DFT results

With r2SCAN, we obtain for Cu4Ti11S24 (R-3) a K_0 of 57 GPa.
Calculations on Li3SmI6 (C2/m, no. 12) (wavelength: 193) with HSE06 with independent particles, at long wavelengths yield a static refractive index (HSE06, independent-particle approximation) of 2.04 and a long-wavelength birefringence in the independent-particle approximation with HSE06 bands of 0.019.
Calculations on Y3C12P2 (P-3m1, no. 164) (spin-orbit: if heavy) with r2SCAN yield a r2SCAN resistivity of a square wire of width 8 nm at 300 K, including any spin-orbit correction of 28.6 uOhm cm.
Calculations on Y3Te2Se (P-3m1, no. 164) with r2SCAN yield a theoretical electronic band gap of 0.00 eV.
With HSE06, we obtain for InS9 (P-3, no. 147) an E_form of -0.07 eV atom⁻¹.
Calculations on Li3ScTiV3Co5Ge5 (Cm, no. 8) with r2SCAN+rVV10 yield a cell volume per atom of 12.7 Å^3/atom.
With r2SCAN+rVV10, we obtain for the (110) surface of Rb4O (I4/mmm) a vacuum work function of 2.03 eV.
Calculations on C10H17 (P-1, no. 2) with HSE06+D3 yield a theoretical min. direct gap of 3.77 eV.
With LDA, we obtain for NaMg2Si4As7 (P21, no. 4) a mass density of 3.68 g/cm3.
Calculations on K4ZnO3 (Cc) with r2SCAN yield a low-frequency dielectric constant of 9.5.
Measurements on GeTe (R3m) find a formation enthalpy of -0.16912 eV/atom (298 K). Calculations on cubic GeTe (Fm-3m) with HSE06 yield an E_form of -0.03 eV atom⁻¹.
Calculations on a Sc3GaO(111) slab (Pm-3m, no. 221) with PBEsol yield a surface energy σ of 1.52 J/m2.
Calculations on Y6MgNi2 (Immm, no. 71) with r2SCAN yield a magnetization M of 0.00 μB/atom.
Calculations on Na2S3 (Imm2, no. 44) with r2SCAN+rVV10 yield a cell volume per atom of 23.4 Å^3/atom.
With r2SCAN, we obtain for PtB (P63/mmc) an E_form of 0.07 eV atom⁻¹.
With r2SCAN, we obtain for ZnGaPS (P3m1) a modulus of elasticity in shear of 45 GPa and a Young's modulus E of 114 GPa.